Compound & Case & Functional & Remark & Result \\
\hline
F-doped amorphous In-Ga-O (one F_O, In:Ga = 1:2) & at an O site originally bonded to Ga at 1.94 Å, Ga at 1.97 Å, In at 2.19 Å & r²SCAN & a learned potential made the glass; not checked against measurements; one site in one model; includes a lasting rearrangement of the glass & (+1/-1) CTL below the CBM -1.12 eV \\
a-In–Ga–Zn–O with cation ratio In:Ga:Zn = 10:1:1 & Zn atom (bonded to 4 O; 2.16 Å from the defect) at an O vacancy holding one H (charge +1; as H on metal; the missing O was bonded to 2 In, 1 Ga and 1 Zn; nearest metals In at 2.1 Å, Zn at 2.2 Å, In at 2.2 Å, Ga at 2.4 Å and In at 3.6 Å) & LAK on r2SCAN geometries & such values missed their lab check; a learned potential made the glass & ⁶⁷Zn quadrupolar coupling constant C_Q 33.7 MHz \\
the second intermediate in the aqueous cleavage of the Y-O bond of Y(OH)2(H2O)-OSi(OH)3 (a cluster model of a silicate of Y) by H2O2 (keeping its O-O bond) & 3 further explicit waters, etchant at 1 mol/L, a path on which the metal first binds the new group; at this point: with the bond whole and a new group other than water on the metal & ωB97M-V/SMD//B3LYP-D4 & - & Wiberg bond index (WBI) for the Y-O bond to the departing group 0.40; IAO-derived charge of the yttrium center 1.40 e; IAO charge on the leaving O -1.00 e \\
reaction Ru(C6H6)(chd)* → Ru(cyclo[CCHCHCHCHCH])(chd)* + H* on Ru(0001) precovered with 7.5 H per nm² & 1.59 nm² cell, chd: 1,3-cyclohexadiene & RPBE//rev-vdW-DF2 & the reactant is unbound in this method, so this means little & E_TS − E_IS, with the adsorbed reactant as initial state 0.58 eV \\
3C-SiC & Wᵢ & r2SCAN with HSE06 band edges & a lower state may be missing & ZPL position for hole capture by a center of charge +1 1.14 eV; relaxation energy for hole capture in charge state +1 0.34 eV; mean energy of the phonons coupled to hole capture by a centre of charge +1 69 meV; HR factor S, lower limit (h⁺ capture, charge state +1) 5.0; classical hole capture barrier (q = +1) 0.47 eV; emission FWHM at 300 K for hole capture in charge state +1 0.39 eV \\
α-cristobalite SiO₂(101) slab with 4.9 surface NH₂ sites per nm² & reaction N-H* + ZrCl4 → N-ZrCl3* + HCl (first ligand exchange), 1.63 nm² cell & r2SCAN+rVV10 & the surface is metastable, as it has a lower form & calculated E_gap (thin slab, incl. surface states, before reaction) 5.43 eV; calculated band gap of the thin slab at the transition state (surface states included) 3.97 eV; calculated E_LUMO − E_HOMO of the thin slab after the step (surface states counted, any volatile product removed) 4.38 eV \\
polar orthorhombic (Pca21) HfO2 with Ti on 6.25% of the cation sites & (001) film at -3% biaxial strain, one quasi-random Hf30Ti2O64 cell, uniform polarization reversal with oxygen crossing the cation planes, through Pbcm & HSE06 on r2SCAN+rVV10 geometries & - & calculated band gap (at the transition state) 4.8 eV \\
(112̄0) twinning boundary in the WC-type phase of WC & - & RPBE & not checked against measurements & work of separation of the interface 4.49 J/m^2 \\
interstitial hydrogen near the interface between Si₄O₅N₂ and Si(001) & 0.4 Å into the Si from interface 2, bonded to 1 Si at charge +1, bonded to 1 Si at charge -1 & HSE06 & one site in one model; this method missed its lab check & (+1/0) charge transition level above the Si VBM 0.89 eV; E_C − E_t (+1/0, Si) 0.24 eV; thermodynamic transition level ε(+1/0) relative to the valence band maximum of amorphous Si₄O₅N₂ 3.10 eV; E_CBM(a-Si₄O₅N₂) − ε(+1/0) 2.91 eV; (0/-1) charge transition level above the Si VBM 1.03 eV; E_C − E_t (0/-1, Si) 0.10 eV \\
interface of fcc Cu and C11b Re₂Al with Cu(111) ∥ Re₂Al(103) & listed from the bottom up, matched at 18:5 surface cells, strained by up to 1.5%, each crystal's close-packed rows turned from the last one's by 3° & r²SCAN & this method missed its lab check; an idealized interface; it has moments that may be an artifact & work of adhesion between bottom Cu and top Re₂Al 3.48 J/m^2 \\
interstitial F in amorphous InGaZnO4 of low density (5.53 g/cm³) & mean over sites, Fermi level at the conduction band minimum, against ½F2 & HSE06 (relaxed in HSE06) & a learned potential made the glass; not checked against measurements & defect formation energy, q = -1 -3.41 eV \\
bare anatase TiO2(101) & ordered monolayer of the carboxylic acid C13H10O2 (R-COOH → RCOO* + H*, R = biphenyl-4-yl, H* on a surface anion), 3.45 molecules per nm², 2 per cell & rev-vdW-DF2 & this kind of calculation missed its lab check; such tilts were far too large; protons moved, so the layer isn't quite the equation's product & avg. tail tilt vs. surface normal 40 degrees \\